DFT results

We ran DFT-LDA on Ga2In2AsPSb2 in Pm (remark: doubtful: it includes the strain energy of another functional's geometry) and found that its energy of mixing ΔE_mix (reference states: GaInAsSb and GaInPSb, both in space group P3m1) is 0.141 meV atom⁻¹.

We ran B3LYP on Ga4In4As3PSb4 in #156 (remark: doubtful: it includes the strain energy of another functional's geometry) and found that its energy of mixing ΔE_mix (reference states: GaInAsSb and GaInPSb, both in space group P3m1) is 1.803 meV atom⁻¹.